MoW₂O₉ (space group Cmmm), uniaxial strain ∥ [001]: -1.5% | PBE0 | calculated electronic band gap 2.02 eV
FeNbSe₄ (space group P-6m2) | rev-vdW-DF2 | magnetic moment per atom 0.25 μB per atom